Simulation summary

- otherwise Cl-covered Si(001)-2×1, reaction Ge2H6(g) → Ge2H5* + H* (dissociative adsorption) at the two atoms of one dimer (bare Si and bare Si), 2.36 nm² cell: RPBE//r2SCAN+rVV10 (remark: r2SCAN+rVV10 missed its lab check on barriers) ΔE‡ relative to the adsorbed reactants 0.27 eV, relative energy of the TS (separated reactants = 0) 0.21 eV, activation energy of the backward reaction 1.98 eV
- α-cristobalite SiO2(101) with 4.9 single silanols per nm², etch step (*NH)(*O)2SiF + HF(g) + HF(g) → (*NH)(*O)SiF2 + *OH + HF(g) (HF breaking the Si-O back bond, with a second HF as the proton's relay; NH in place of one of the site's O neighbours), 1.63 nm² cell: HSE06-D3(BJ)//r2SCAN+rVV10 with a ωB97M-V cluster correction (remark: r2SCAN+rVV10 missed its lab check on barriers; a higher saddle may lie on the way) reaction barrier measured from the adsorbed initial state 1.57 eV, relative TS energy (separated reactants = 0) 0.37 eV, reverse barrier height measured from the adsorbed product state 0.64 eV
- (2×1)-reconstructed Si0.5Ge0.5(100) surface with each dimer atom terminated by one chlorine atom, etch step Cl2(g) → Cl (on the site's neighbour Ge and the site's own Ge) + Cl (on the site's own Ge), with the surface's Ge-Ge parted (the first reaction of Cl2 near the Ge-Si back bond of (*Ge)(*Si)GeCl2; once the site has reacted with 1 Cl2), at a site with one Ge that starts bonded to Cl at 2.18, Cl at 2.27, Si at 2.44 and Ge at 2.52 Å, 1.22 nm² cell: HSE06-D3(BJ)//r2SCAN+rVV10 (remark: r2SCAN+rVV10 missed its lab check on barriers; another bond may react more easily; includes the strain of a crowded layer; one random arrangement of the alloy) reaction barrier measured from the adsorbed initial state 0.69 eV, relative TS energy (separated reactants = 0) 0.49 eV, reverse activation barrier 2.24 eV, overall energy barrier (largest rise from any state to a later one) 0.69 eV